Calculated properties

In1 La3 Sn3 (space group C2/m, monoclinic) by PET-OMat-S (machine-learned potential) => formation energy -0.72 eV per atom
Cu6 Pt1 Zn1 (space group P4/mmm, tetragonal), neutral Cu monovacancy (site 1 of 2), pure-element reservoirs, 32-atom supercell by r2SCAN => E$_{form}$ 1.07 eV